First-principles data

Task: estimate the PET-MAD-S 1.6 (machine-learned potential) result for PbCd4Se5 [#44].
Answer: formation energy -0.7 eV/atom

Q: What does PBE+rVV10L give for a neutral V_{Ba} center in Ba2ZrHfO6 [#123] (30-atom simulation cell, with respect to the elemental phases) (remark: doubtful: it includes the strain energy of another functional's geometry)?
A: The formation energy is 8.5 eV.

Q: What does PBEsol give for BeGeAs2(11-20) surface [#160] (thickness t = 7.6 Å)?
A: The electron affinity is 4.8 eV.

Task: estimate the PBE result for MnB2(11-20) surface [#191] (thickness t = 4.5 Å) (remark: not the ground state).
Answer: work function 5.6 eV
When MnB2 (P6/mmm) is measured, the work function is 4.14 eV (thermionic emission).